{"formula": "Ag2PtBr6 (silver platinum bromide)", "sg": "I4/m, #87", "xc": "r2SCAN+rVV10", "formation energy per atom [eV atom⁻¹]": -0.35, "experimental value": "Ag2PtBr6 (phase not stated): formation enthalpy -398 kJ/mol (single crystal, 298 K)"}
{"formula": "LiSrMoN3 (lithium strontium molybdenum nitride)", "sg": "Pna2_1, #33", "xc": "r²SCAN", "V/N [A^3/atom]": 15.9}
{"formula": "Tb8MgO8Cl10", "sg": "P-3m1, #164", "case": "temperature: 300", "xc": "Boltzmann equation in r2SCAN+rVV10", "average lattice thermal conductivity at 300 K from the Boltzmann transport equation with r2SCAN [W/(m K)]": 10.57, "mean relative spectral width of the phonon modes at 300 K from Boltzmann transport theory at the r²SCAN level [%]": 1.4, "relative coherence contribution to the lattice thermal conductivity at 300 K (BTE, r2SCAN) [%]": 1}
{"formula": "IrSbTe", "sg": "P2_13, #198", "xc": "r2SCAN, averaged at 300 K", "average hole effective mass [m₀]": 0.33}
{"formula": "Ag2HgAl2Se5 (silver mercury aluminum selenide)", "sg": "Cm, #8", "xc": "r²SCAN", "V/N [A^3/atom]": 25.6}
{"formula": "Sr4In2N (strontium indium nitride)", "sg": "I4_1/amd, #141", "xc": "r2SCAN+rVV10", "bandwidth of hyperbolic dispersion [eV]": 0.11, "C* value in CIELAB colour space": 5, "L* colour parameter": 74, "CIELAB a*": 5, "b* value": -2, "minimum plasma frequency over polarization directions [eV]": 1.14}
{"formula": "intermetallic Pt4Ag4Cd", "sg": "I4/mmm, #139", "xc": "GGA-PBE", "calculated electronic band gap [eV]": 0.00}
{"formula": "zirconium tritelluride", "sg": "P2_1/m, #11", "xc": "r2SCAN+D4, for the best-conducting or the mean polarisation", "lowest plasmon resonance energy (max-conductivity or avg. polarization) [eV]": 17.23}
{"formula": "NaCuIn2O4 (sodium copper indium oxide)", "sg": "P-3m1, #164", "xc": "HSE", "calculated minimum vertical gap between the valence and conduction bands [eV]": 2.65}
{"formula": "α-ruthenium tetraphosphide", "sg": "P2_1/c, #14", "case": "start: r²SCAN", "xc": "GW (G0W0@r2SCAN)", "calculated electronic band gap [eV]": 1.26, "experimental value": "band gap 0.38 eV (r, CdP4 type, powder, 300 to 500 K, thermal gap, twice the resistivity activation energy, resistivity vs temperature)"}
{"formula": "RbSnSb (rubidium tin antimonide)", "sg": "P6_3mc, #186", "xc": "r2SCAN+rVV10", "magnetic moment per atom [Bohr magnetons per atom]": 0.00}
{"formula": "ScOBr", "sg": "Pmmn", "xc": "r2SCAN+rVV10", "lowest zone-centre optical mode frequency [cm-1]": 48, "highest optical phonon frequency for q → 0 including the nonanalytic term [cm-1]": 640, "minimum eigenvalue of the static dielectric tensor": 4.92}